the reaction Mo(C6H6)2(g) + 6 NH3(g) → Mo(s) + 6 HCN(g) + 6 CH4(g) by r²SCAN+rVV10//rev-vdW-DF2 (remark: this method missed its lab check, putting depositions too far uphill) => ΔE_elec of reaction 5.52 eV, free energy of reaction, ΔGr, at 200 °C and a partial pressure of 1 bar for each gas 0.82 eV, free energy of reaction, ΔGr, at 300 °C and a partial pressure of 1 bar for each gas -0.02 eV, free energy of reaction, ΔGr, at 400 °C and a partial pressure of 1 bar for each gas -0.84 eV
amorphous ternary oxide containing gallium and zinc in a mole ratio of 1 to 5, O atom (bonded to 4 Zn at 1.93 to 2.09 Å), defect-free, quenched sample 7 by r²SCAN with semicore states (remark: such values missed their lab check; a learned potential made the glass) => ¹⁷O quadrupole coupling constant (C_Q) 2.41 MHz
Si (Fd-3m), Si-site As at a perfect (undissociated) screw dislocation, Burgers vector 1/2⟨110⟩, line along ⟨110⟩, core structure: glide set, reconstructed with a double period, one defect per 15.4 Å of line by r²SCAN (remark: not checked against measurements) => ε(+1/0) − E_VBM,bulk at the core 0.42 eV
hydroxylated monoclinic ZrO2(001), with 7.5 bridging OH per nm², after adsorbing 5.6 HF per nm², 1.07 nm² cell by HSE06//r²SCAN+rVV10 (remark: a lower structure may exist; a rebuilt layer, which a real surface needn't reach) => E_HOMO of the slab's top half (vs. vacuum level) -7.71 eV, E_LUMO − E_vac for the upper half of the slab -2.30 eV
amorphous mixed oxide of indium, gallium and zinc in the atomic proportions 2:1:3, O atom (bonded to 1 In and 3 Zn at 1.97 to 2.28 Å), defect-free, quenched sample 5 by r²SCAN with semicore states (remark: such values missed their lab check; a learned potential made the glass) => ¹⁷O quadrupole coupling constant (C_Q) -1.24 MHz
cubic SiC (3C, F-43m) with 3.12% of the silicon atoms replaced by vanadium (1.5×10²¹ cm⁻³), periodic array of neutral dopants, at the undoped r2SCAN lattice, site symmetry -42m, no spin-orbit coupling by LAK on r²SCAN geometries (remark: not checked against measurements; another form is close in energy, and other methods may prefer it; one dopant per cell can't show mixed charge states) => free carriers per dopant in the host bands 0.00
gas-phase dissociation BMe2(CH2SiMe3) → BMe(CH2SiMe3) + CH3 by CCSD(T)//ωB97X-D3(BJ) (remark: not checked against measurements) => energy required to break the bond at T = 0 K 4.39 eV
m-phase ZrO2 (P21/c) containing germanium at 6.25% and titanium at 6.25% of all cations, stress-free, one quasi-random Zr28Ge2Ti2O64 cell by r²SCAN+rVV10 => O effective coordination number 3.2, mean bond distance of O to its bonded neighbours 2.103 Å
InGaZnO4 (P2/m), Mg on Zn's site next to W on In's site, Ga and Zn ordered in rows, charge +1, spin 1, on the In site with 6 O at a mean 2.19 Å, about C1 symmetry, nucleus: Zn with 4 O at 1.96 to 2.04 Å, 3.55 Å from the atom with the most spin by HSE (remark: sensitive to the k-mesh; the isotropic part lacks core polarization) => ⁶⁷Zn HFC tensor eigenvalue of least magnitude 2.72 MHz, zinc-67 hyperfine interaction along the principal axis of intermediate coupling strength 2.78 MHz, principal component of A(⁶⁷Zn) with the largest absolute value 3.27 MHz
amorphous ternary oxide containing indium and zinc in a mole ratio of 5 to 1, In atom (bonded to 5 O; 3.75 Å from the defect) at an O vacancy (charge 0; the missing O was bonded to 3 In; nearest metals In at 1.6 Å, In at 1.7 Å, In at 2.0 Å and In at 3.8 Å) by HSE06 on r²SCAN geometries (remark: such values missed their lab check, which had only other elements; a learned potential made the glass; the sign means little, as η is near 1) => C_Q (e²qQ/h) of ¹¹⁵In 95 MHz
single F-for-O substitution in an amorphous oxide with cation composition In:Ga:Zn = 2:1:1 by HISS (remark: a learned potential made the glass; not checked against measurements; a lower hop is often missed; one hop doesn't show how mobile it is) => site-to-site σ of the lowest single-hop barrier, F moving in charge state +1 0.70 eV
the reaction Ni(CH2CHCH2)2* → Ni(CH2CHCH2)(CH2CHCH)* + H* on Ni-terminated δ-Ni2Si(100) (axes b < a < c) precovered with 4.8 I per nm², 1.05 nm² cell by RPBE//rev-vdW-DF2 (remark: close to its periodic image, so may depend on the cell's size; the reactant is unbound in this method, so this means little) => transition-state energy relative to the adsorbed reactant 1.17 eV
the third transition state in the aqueous cleavage of the Si-N bond of Si(NH2)2(OH)-NHSiH3 (a cluster model of silicon nitride) by F⁻, 1 further explicit water, etchant at 1 mol/L, associative path; at this point: Si-N breaks and H transfer by B3LYP-D4/C-PCM => Si–N(leaving group) distance 2.377 Å, modulus of the imaginary frequency ωi 140 cm^-1
A-type La2O3, (Si_{La}–v_{La}) defect complex, charge -2, C1 but nearly Cs symmetry, local vibrational mode: the 5th highest of 5, mostly of atoms other than the defect's Si by r²SCAN (remark: its lab check passed, but had no case like this; may lie within the host's longitudinal optical band) => harmonic frequency 557 cm^-1
Al3Ti (I4/mmm), chemical (antisite) disorder, D022 structure, long-range order parameter 0.50, where 1 is ordered and 0 random, begun with parallel moments by LDA on PBEsol geometries (remark: a cell changed shape, which a film might not allow; relaxed without spin) => mean absolute value of the on-site magnetic moments mi 0.00 Bohr magnetons, max. abs. site magnetic moment 0.00 Bohr magnetons
adsorbed HI on the rhodium (111) surface already bearing 1.9 methylcyclopentadienyl groups per square nanometer, 1.57 nm² cell by optB88-vdW//rev-vdW-DF2 (remark: the same calculation in rev-vdW-DF2 missed its lab check on clean surfaces; a bond is so stretched that an adsorbate may be little more than its pieces; includes a transfer of charge that depends on the cell, and is probably overstated) => Ead (negative = bound) -0.80 eV